Task: estimate the r2SCAN+rVV10 on r2SCAN geometries result for the recoil ejection of Cl from the surface of α-Al2O3(0001), initially bare, with O replaced by 2 Cl at 2.9 per nm² (kick along the outward normal to the Cl atom, which has 2 Cl-Al bonds to the surface and lies 0.24 Å below the highest atom, 1.37 nm² cell at 0 K) (remark: not checked against measurements).
Answer: frozen-atom removal energy (to take neutral Cl far away with every atom frozen) 5.79 eV

Q: What does r2SCAN+rVV10 on r2SCAN geometries give for the recoil ejection of HfF2 from the surface of m-HfO2(-111) surface, modified from bare by replacing O with 2 F (0.8 nm⁻²) (kick along the outward normal to the group HfF2 as a whole with ligands that it shared with its neighbours, which has 5 Hf-O and 3 F-Hf bonds to the surface and whose Hf lies 1.23 Å below the highest atom, 1.31 nm² cell at 0 K) (remark: not checked against measurements)?
A: The frozen-atom removal energy (to take neutral HfF2 far away with every atom frozen) is 22.13 eV.

Task: estimate the PBEsol on r2SCAN geometries result for the recoil ejection of WO from the surface of W(110) covered by a half-monolayer O adlayer in threefold hollows, (2×1) periodicity (kick along the outward normal to the group WO as a whole with ligands that it shared with its neighbours, which has 10 W-W and 2 O-W bonds to the surface and whose W lies 1.20 Å below the highest atom, 1.13 nm² cell at 0 K) (remark: the same calculation in r2SCAN missed its lab check on differences between elements' cohesive energies).
Answer: frozen-atom removal energy (to take neutral WO far away with every atom frozen) 13.02 eV

Q: What does HSE06 on r2SCAN geometries give for the recoil ejection of Zn from the surface of bare wurtzite ZnO(10-10) (kick 50° from the outward normal at a random open azimuth to the Zn atom, which has 3 Zn-O bonds to the surface and lies 0.34 Å below the highest atom, 1.34 nm² cell at 0 K) (remark: not checked against measurements)?
A: The frozen-atom removal energy (to take neutral Zn far away with every atom frozen) is 6.75 eV.

Q: What does r2SCAN+rVV10 on r2SCAN geometries give for the recoil ejection of Cu from the surface of initially clean Cu(111) surface with O at a coverage of 4.6 × 10¹⁴ cm⁻² (kick along the outward normal to the Cu atom, which has 9 Cu-Cu and 1 Cu-O bonds to the surface and lies 1.10 Å below the highest atom, 0.66 nm² cell at 0 K) (remark: the same calculation in r2SCAN missed its lab check on differences between elements' cohesive energies)?
A: The frozen-atom removal energy (to take neutral Cu far away with every atom frozen) is 5.46 eV.

Task: estimate the PBEsol on r2SCAN geometries result for the recoil ejection of MoN from the surface of initially bare Mo(110), then modified (added N: 4.8 per nm²) (kick along the outward normal to the group MoN as a whole with ligands that it shared with its neighbours, which has 10 Mo-Mo, 1 Mo-N and 2 N-Mo bonds to the surface and whose Mo lies 0.94 Å below the highest atom, 0.84 nm² cell at 0 K) (remark: the same calculation in r2SCAN missed its lab check on differences between elements' cohesive energies).
Answer: frozen-atom removal energy (to take neutral MoN far away with every atom frozen) 12.66 eV

Task: estimate the r2SCAN+rVV10 on r2SCAN geometries result for the recoil ejection of TiH from the surface of initially bare TiN(100), then modified (added H: 11.2 per nm²) (kick along the outward normal to the group TiH as a whole, which has 4 Ti-N and 1 Ti-H bonds to the surface and whose Ti lies 2.67 Å below the highest atom, 0.71 nm² cell at 0 K) (remark: not checked against measurements).
Answer: frozen-atom removal energy (to take neutral TiH far away with every atom frozen) 8.28 eV

Task: estimate the r2SCAN+rVV10 on r2SCAN geometries result for the recoil ejection of F from the surface of initially clean Al(110) surface with F at a coverage of 6.7 × 10¹⁴ cm⁻² (kick along the outward normal to the F atom, which has 1 F-Al bond to the surface and is outermost, 0.90 nm² cell at 0 K) (remark: the same calculation in r2SCAN missed its lab check on differences between elements' cohesive energies).
Answer: frozen-atom removal energy (to take neutral F far away with every atom frozen) 7.25 eV

Q: What does HSE06 on r2SCAN geometries give for the recoil ejection of Cl from the surface of H/Si(111) (initially one H atop each surface Si) with 3.5 × 10¹⁴ cm⁻² of added HCl (kick along the outward normal to the Cl atom, which has 1 Cl-Si bond to the surface and is outermost, 1.15 nm² cell at 0 K) (remark: the same calculation in r2SCAN missed its lab check on differences between elements' cohesive energies)?
A: The frozen-atom removal energy (to take neutral Cl far away with every atom frozen) is 4.38 eV.

Task: estimate the r2SCAN+rVV10 on r2SCAN geometries result for the recoil ejection of Ru from the surface of Ru(0001), with a quarter layer of O in hcp hollows (2×2) (kick along the outward normal to the Ru atom, which has 10 Ru-Ru and 1 Ru-O bonds to the surface and lies 1.14 Å below the highest atom, 1.01 nm² cell at 0 K) (remark: the same calculation in r2SCAN missed its lab check on differences between elements' cohesive energies).
Answer: frozen-atom removal energy (to take neutral Ru far away with every atom frozen) 9.01 eV

Q: What does RPBE on r2SCAN geometries give for the recoil ejection of H from the surface of clean Ge(100)-p(2×2) buckled-dimer surface after addition of 3.1 HF per nm² (kick along the outward normal to the H atom, which has 1 H-Ge bond to the surface and lies 0.12 Å below the highest atom, 1.28 nm² cell at 0 K) (remark: the same calculation in r2SCAN missed its lab check on differences between elements' cohesive energies)?
A: The frozen-atom removal energy (to take neutral H far away with every atom frozen) is 2.93 eV.

Task: estimate the r2SCAN meta-GGA result for the recoil ejection of H from the surface of hydroxylated m-ZrO2 (001) with bridging OH at 7.5 per nm² (kick along the outward normal to the H atom, which has 1 H-O bond to the surface and is outermost, 1.07 nm² cell at 0 K) (remark: not checked against measurements).
Answer: frozen-atom removal energy (to take neutral H far away with every atom frozen) 5.12 eV

Task: estimate the r2SCAN+rVV10 on r2SCAN geometries result for the recoil ejection of Rh from the surface of adsorbate-free Rh(111) (kick along the outward normal to the Rh atom, which has 9 Rh-Rh bonds to the surface and is outermost, 0.75 nm² cell at 0 K) (remark: the same calculation in r2SCAN missed its lab check on differences between elements' cohesive energies).
Answer: frozen-atom removal energy (to take neutral Rh far away with every atom frozen) 7.29 eV

Task: estimate the r2SCAN+rVV10 on r2SCAN geometries result for the recoil ejection of MoCl3 from the surface of 2D MoS2 (one layer) with added Cl at 2.9 nm⁻² (kick along the outward normal to the group MoCl3 as a whole, which has 2 Mo-S bonds to the surface and whose Mo lies 2.06 Å below the highest atom, 1.40 nm² cell at 0 K) (remark: not checked against measurements).
Answer: frozen-atom removal energy (to take neutral MoCl3 far away with every atom frozen) 4.03 eV

Task: estimate the HSE06 on r2SCAN geometries result for the recoil ejection of NH from the surface of AlN(10-10), with one OH on each top Al and one H on each top N (kick along the outward normal to the group NH as a whole, which has 3 N-Al bonds to the surface and whose N lies 2.25 Å below the highest atom, 0.93 nm² cell at 0 K) (remark: not checked against measurements).
Answer: frozen-atom removal energy (to take neutral NH far away with every atom frozen) 7.78 eV

Task: estimate the r2SCAN+rVV10 on r2SCAN geometries result for the recoil ejection of SiCl from the surface of Si0.5Ge0.5 (100) (2×1) dimer-reconstructed surface, one H per dimer atom, partly Cl-substituted (4.9 Cl/nm² in place of H) (kick along the outward normal to the group SiCl as a whole, which has 3 Si-Ge bonds to the surface and whose Si lies 2.03 Å below the highest atom, 1.22 nm² cell at 0 K) (remark: not checked against measurements).
Answer: frozen-atom removal energy (to take neutral SiCl far away with every atom frozen) 6.03 eV